Calculations on Rb2SeCl4IBr (I4mm) (+2.25% shear strain between [100] and [001]) with DFT-r2SCAN yield a shortest Se–neighbor distance in the first coordination shell of 2.422 Å and a distance from Se to its farthest first-shell neighbor of 2.760 Å.

Calculations on PdSe2 (Pa-3) (+0.75% biaxial strain in the (001) plane) with DFT-PBEsol (remark: doubtful: the k-mesh, or the interpolation on it, may be too coarse) yield a shortest Se–neighbor distance in the first coordination shell of 2.449 Å.